Calculated properties

We ran DFT (LDA) on ordered Zr$_{0.5}$Ti$_{0.5}$I$_4$ [P2] (remark: doubtful) and found that its CBM effective mass is 2.18 m_e.
We ran WC on a sheet of ZrSnS4 (remark: doubtful: the gap is so narrow that the bands may be inverted) and found that its CBM effective mass is 0.37 m_e.
We ran GLLB-SC on cubic perovskite calcium stannate and found that its CBM effective mass is 0.27 m_e.
When a 2D sheet of CdI$_2$ (cadmium iodide) (isotropic in-plane strain of -1%) is calculated with PW91, the CBM effective mass is 0.49 m_e.
When Pb$_3$Zn$_3$TeS$_2$Se$_3$ [P31m] is calculated with DFT (LDA), the CBM effective mass is 0.60 m_e.
When the potassium lithium tantalum oxide KLiTa$_2$O$_6$ [R3] (ε_[0001] = +2%, uniaxial) is calculated with DFT-PBEsol, the CBM effective mass is 0.71 m_e.
We ran PW91 on SnCdZn4O6 [R3] and found that its CBM effective mass is 1.34 m_e.
We ran DFT-r2SCAN on a sheet of Bi2Te3 and found that its CBM effective mass is 0.11 m_e.